First-principles data

[DFT (r2SCAN)] TaWMo2C4 (space group P3m1), N substituting for C (next to 3 Ta and 3 W), 1 in 16: substitution energy = -1.82 eV
[hybrid DFT (HSE06)] CuGa4Pt3Y2 (space group C222), point defect Sc(Y), 1/6 substitution: substitution energy = 0.69 eV
[hybrid DFT (HSE06)] Ba2HfLaO6 (space group C2/m), point defect Sc(Hf), 1/4 substitution: substitution energy = 3.85 eV
[PBEsol+SOC] Pb3Se4Sn (space group Pmn21), point defect Sb(Pb) (site 1 of 2), 1/12 substitution (remark: doubtful: it includes the strain energy of another functional's geometry): substitution energy = 0.79 eV
[MACE-MPA-0 (machine-learned potential)] CdPbSe4Sn2 (space group P2/m), point defect Cl(Se) (next to 1 Cd, 2 Pb and 3 Sn), 1/16 substitution: substitution energy = -0.64 eV
[hybrid DFT (HSE06)] CsCl-type RuV, point defect Pt(V), 1/16 substitution: substitution energy = -1.84 eV
[r2SCAN+rVV10] Sb2Se2Te (space group R3m), point defect Au(Sb) (next to 6 Se), 1/14 substitution: substitution energy = 1.28 eV
[DFT (PBEsol)] Pt2Ta5V (space group P-4m2), point defect Cu(Pt), 1/8 substitution: substitution energy = 1.94 eV
[DFT (PBEsol)] Cu2LaLuO2Se2 (space group P4mm), point defect Cl(O), 1/8 substitution: substitution energy = 4.75 eV
[DFT (r2SCAN)] PdTe (space group R-3m), point defect Se(Te), 1/14 substitution (remark: doubtful: it includes the strain energy of another functional's geometry): substitution energy = 0.15 eV
[DFT (r2SCAN)] O6SbScSr2 (space group C2/m), point defect Sn(Sb), 1/4 substitution (remark: doubtful): substitution energy = 1.96 eV
[MACE-MPA-0 (machine-learned potential)] defect chalcopyrite ZnGa2Se4 (space group I-4), Bi substituting for Zn, 1 in 5: substitution energy = 1.50 eV
[hybrid DFT (HSE06)] Cd5MgS6 (space group P3m1), point defect As(S) (site 2 of 6), 1/18 substitution: substitution energy = 2.77 eV
[vdW-DF-C09] Al3As3InP (space group Pmm2), point defect Mg(In), 1/4 substitution (remark: doubtful: it includes the strain energy of another functional's geometry): substitution energy = 0.05 eV
[DFT (PBEsol)] VNiP (space group P-62m), Fe substituting for Ni, 1 in 9: substitution energy = -0.10 eV
[DFT (r2SCAN)] S3Sc2 (space group Fddd), point defect Br(S) (site 2 of 2), 1/24 substitution: substitution energy = 0.42 eV